Crystal; Symmetry; Theory; Spectral width of the hyperbolic regime [eV]; Average imaginary part of the interband relative permittivity (800–2500 nm)
Ni9GeAs2; P4/mmm, no. 123; r²SCAN; 0.00; 42
Hf2AuAl; Amm2, no. 38; r²SCAN; 0.00; 28